Formula & Symmetry & Case & Method & Remark & Formation energy [eV] \\
\hline
monoclinic SnGe$_5$Te$_6$ & Pm & neutral Te vacancy (site 1 of 4), 24-atom cell, from the pure elements & r2SCAN+SOC & doubtful: it includes the strain energy of another functional's geometry & 1.64 \\
tetragonal Ca$_2$Ni$_4$InSb$_3$ & P$\bar{4}$m2 & neutral Ni vacancy (site 1 of 3), 30-atom cell, from the pure elements & r²SCAN & - & 0.29 \\
Y3Sc2InN6 & P4mm & neutral Sc-on-Y antisite (site 1 of 3), 48-atom cell, from the pure elements & GGA-PBEsol & - & -0.35 \\
monoclinic ZnPVO$_5$ & C2/c & neutral P vacancy, 32-atom cell, from the pure elements & GGA-PBEsol & - & 2.70 \\
Pt9Zn2Sn & P4/mmm & neutral Pt vacancy (site 4 of 4), 24-atom cell, from the pure elements & r2SCAN+SOC & doubtful: it includes the strain energy of another functional's geometry & 0.86 \\
triclinic TaW & P$\bar{1}$ & neutral W vacancy (site 3 of 4), 32-atom cell, W-rich & r²SCAN & - & 3.93 \\
tetragonal FrTl$_2$Cl$_3$ & I4/mmm & neutral Fr vacancy, 30-atom cell, from the pure elements & r2SCAN+rVV10 & - & 4.77 \\
tetragonal Ca$_2$MnNi$_4$As$_3$ & P$\bar{4}$m2 & neutral Ni vacancy (site 2 of 3), 30-atom cell, from the pure elements & GGA-PBEsol & not the ground state & 0.85 \\
tetragonal Ti$_4$CoPd & P4/mmm & neutral Co vacancy, 24-atom cell, from the pure elements & r2SCAN+rVV10 & - & 2.06 \\
tetragonal MgYSn$_2$ & P4/mmm & neutral Mg-on-Sn antisite, 32-atom cell, from the pure elements & MACE-MPA-0 (machine-learned potential) & - & 0.27 \\
hexagonal Sc$_4$SnN$_2$S & P$\bar{6}$m2 & neutral N vacancy, 32-atom cell, from the pure elements & r²SCAN & - & 5.08 \\
orthorhombic AuCu$_{14}$Zn & Amm2 & neutral Cu vacancy (site 1 of 7), 48-atom cell, from the pure elements & DFT-LDA & doubtful: it includes the strain energy of another functional's geometry & 1.82 \\
Y2PTe & R-3m & neutral Te vacancy, 28-atom cell, from the pure elements & HSE & doubtful: it includes the strain energy of another functional's geometry & 3.92 \\
tetragonal CaLa$_4$Se$_5$ & I4/m & neutral Ca self-interstitial, 30-atom cell, from the pure elements & PET-MAD-S 1.6 (machine-learned potential) & - & 4.13 \\
triclinic Ga$_2$AlP$_2$As & P1 & neutral P vacancy (site 4 of 4), 24-atom cell, from the pure elements & r2SCAN-L & - & 3.45 \\
monoclinic La$_6$SiGe$_2$Se$_3$ & C2/m & neutral Si-on-Ge antisite, 36-atom cell, from the pure elements & PET-OMat-S (machine-learned potential) & - & 0.44 \\
wurtzite-stannite Cu$_2$MnGeSe$_4$ & - & neutral Ge vacancy, 32-atom cell, from the pure elements & MACE-MPA-0 (machine-learned potential) & - & 1.61 \\
orthorhombic CaLa$_3$Pt$_2$ & Pmc2$_1$ & neutral Ca-on-Pt antisite (next to 2 Ca and 5 La), 24-atom cell, from the pure elements & rMS-RPBEl & doubtful: it includes the strain energy of another functional's geometry & 4.46 \\
trigonal In$_2$TeSe & P3m1 & neutral Se vacancy (site 2 of 2), 32-atom cell, from the pure elements & PET-MAD-S 1.6+D3(BJ) (machine-learned potential) & - & 3.07 \\
orthorhombic La$_2$Te$_5$ & Cmcm & neutral Te vacancy (site 2 of 5), 28-atom cell, La-rich & rVV10 & - & 1.36 \\
orthorhombic KLaTi$_2$O$_6$ & Imm2 & neutral K-on-La antisite, 40-atom cell, from the pure elements & MACE-MPA-0 (machine-learned potential) & - & 6.81 \\
monoclinic In$_2$Ga$_3$As$_5$ & Cm & neutral In vacancy, 30-atom cell, from the pure elements & MACE-MPA-0 (machine-learned potential) & - & 1.92 \\
rhombohedral InGa$_3$P$_3$As & R3m & neutral As-on-In antisite, 32-atom cell, from the pure elements & GGA-PBEsol & - & 1.24 \\
cubic Sc$_3$SiC & Pm$\bar{3}$m & neutral O in an interstitial position, 40-atom cell, from the pure elements & GGA-PBEsol & - & -4.16 \\
orthorhombic In$_2$Ga$_3$BAs$_6$ & Pmm2 & neutral In vacancy (site 1 of 2), 24-atom cell, from the pure elements & HSE & doubtful: it includes the strain energy of another functional's geometry & 3.05 \\
hexagonal HfNiAl & P$\bar{6}$2m & neutral Ni vacancy (6-fold site), 27-atom cell, from the pure elements & PET-OMat-S (machine-learned potential) & - & 1.52 \\
monoclinic Cs$_2$PaF$_7$ & C2/c & neutral H in an interstitial position, 40-atom cell, from the pure elements & r²SCAN & doubtful: it includes the strain energy of another functional's geometry & 2.61 \\
ScMo3Fe8 & P3m1 & neutral Mo vacancy (next to 12 Fe, 3 Mo and 1 Sc), 36-atom cell, from the pure elements & GGA-PBEsol & doubtful & 3.49 \\
rhombohedral Ba$_4$La$_3$YTe$_8$ & R$\bar{3}$m & neutral Te vacancy (next to 3 Ba and 3 La), 32-atom cell, from the pure elements & r²SCAN & - & 4.62 \\
Li4NpO5 & I4/m & neutral Li interstitial, 30-atom cell, from the pure elements & HSE & doubtful: it includes the strain energy of another functional's geometry & -0.60 \\
Ti6Ga2N & P4/mmm & neutral N vacancy, 36-atom cell, from the pure elements & r2SCAN+SOC & - & 4.05 \\
Heusler LiRhGa$_2$ & - & neutral Li-on-Rh antisite, 64-atom cell, from the pure elements & HSE & doubtful: it includes the strain energy of another functional's geometry & 1.75 \\